Task: estimate the HSE06 result for BaCO₃·H₂O in Ama2.
Answer: computed E_g 6.45 eV

Task: estimate the r²SCAN result for Mn₇Ge₃O₂₀ in Cm.
Answer: mean atomic volume 12.2 Å³/atom

Q: What does a fit to the RPA's screening (on r2SCAN's bands) give for Tl₃MgCdTa₃O₁₄ in R-3m?
A: The inverse screening length μ is 1.36 Å⁻¹.

Q: What does r²SCAN give for epsilon-Cu₃Sn in Cmcm?
A: The formation energy E_f of the most favorable swap defect between two different elements is 1.08 eV.